Calculated properties

According to PBEsol, the band of the symmetric N-H stretch of NH2 bonded to Hf and Si (one mode per cell) at the reacting site after the step N-H* + HfCl4 → N-HfCl3* + HCl on Si(100)-(2×1) with 0.5 ML NH2 and 0.5 ML H (one of each on every dimer, NH2 all on one side of the row) (1.2 nm² cell) (remark: the product may have lower forms) has a ν̃_harm of 3316 cm-1.
According to r2SCAN+rVV10, the band of the scissor of CH2 bonded to two C (mixed with the antisymmetric deformation of CH3 bonded to C; one mode per cell) at the reacting site after the step O-H* + Si(nPr)Cl3 → O-Si(nPr)Cl2* + HCl on a-SiO2 surface at a coverage of 4.1 OH/nm² (1.5 nm² cell) (remark: such values missed their lab check in r2SCAN+rVV10; one small patch, and a learned potential made the glass; the product may have lower forms) has a ν̃_harm of 1477 cm-1.